We ran HSE06 hybrid DFT on orthorhombic KNbO<sub>3</sub> and found that its theoretical widest DOS gap near the Fermi level E<sub>F</sub> is 3.418 eV and its theoretical energy separation between the highest filled and lowest empty states is 3.418 eV.
When C<sub>5</sub>NbTa<sub>3</sub>Ti (Cm) is calculated with HSE06 hybrid DFT, the near-Fermi-level density of states (DOS, window half-width ≈ 0.4 eV) is 0.234 states/eV per atom.
We ran GGA-PBEsol on the (100) surface of GaLaO<sub>4</sub>Sr (I4mm) (7.7 Å slab) and found that its surface energy is 1.1 J/m2.
We ran SevenNet-l3i5 (machine-learned potential) on a neutral Si vacancy (site 1 of 3) in Ge3Si (P3) (72-atom cell, Ge-rich) and found that its formation energy is 1.8 eV.
When Al<sub>3</sub>MnRh<sub>2</sub> (P4/mmm) is calculated with r2SCAN meta-GGA (remark: doubtful), the G<sub>Hill</sub> is 98.46 GPa, the Young's modulus (Voigt–Reuss–Hill average) is 243.3 GPa, the c<sub>11</sub> is 299.0 GPa, the c<sub>12</sub> is 69.52 GPa, the c<sub>13</sub> is 115.2 GPa and the c<sub>33</sub> is 193.2 GPa.
When AgCu<sub>2</sub>GaS<sub>4</sub> (Pmn2<sub>1</sub>) is calculated with BEEF-vdW, the near-Fermi-level density of states (DOS, window half-width ≈ 0.4 eV) is 0.675 states/eV per atom.
We ran HSE06 hybrid DFT on the (101) surface of BaCaSr<sub>4</sub> (P4/mmm) (13.3 Å slab) and found that its near-Fermi-level density of states (DOS, window half-width ≈ 0.2 eV) is 1.223 states/eV per atom.
When neutral interstitial cobalt (Co<sub>i</sub>) in CoFeNi<sub>4</sub>S<sub>8</sub> (I-4m2) (28-site supercell) is calculated with DFT-LDA, the near-Fermi-level density of states (DOS, window half-width ≈ 0.4 eV) is 0.547 states/eV per atom.
We ran HSE12s on a 2D form of In<sub>2</sub>S<sub>4</sub>Zn (remark: doubtful) and found that its electron affinity χ is 4.0 eV.
When a neutral Ag vacancy in Mg2YAg (F-43m) (32-atom cell, from the pure elements) is calculated with r2SCAN meta-GGA, the formation energy is 1.8 eV.
When PtS<sub>8</sub>Sn<sub>3</sub> (P2/m) is calculated with r2SCAN+D3(BJ), the formation energy is -0.6 eV/atom.
We ran CHGNet 0.3.0 (machine-learned potential) on the (101) surface of CuNb<sub>2</sub> (I4/mcm) (5.7 Å slab) and found that its surface energy is 1.7 J/m2.
When phosphorus replacing selenium (PSe) in a sheet of Ni<sub>2</sub>S<sub>3</sub>Se (substituted fraction x = 1/6) is calculated with GGA-PBEsol, the theoretical widest DOS gap near the Fermi level E<sub>F</sub> is 0.308 eV and the theoretical energy separation between the highest filled and lowest empty states is 0.000 eV.
We ran MS0 on Ba<sub>3</sub>Bi<sub>2</sub>O<sub>9</sub>Sc (P-3m1) and found that its near-Fermi-level density of states (DOS, window half-width ≈ 0.4 eV) is 0.098 states/eV per atom.
We ran r2SCAN meta-GGA on the (11-20) surface of TiCoSi4 (R-3m) (3.6 Å film) and found that its surface energy is 1.6 J/m2.
We ran vdW-DF-cx on the (010) surface of Sc<sub>2</sub>Te<sub>3</sub> (Immm) (8.7 Å slab) and found that its electron affinity χ is 4.3 eV.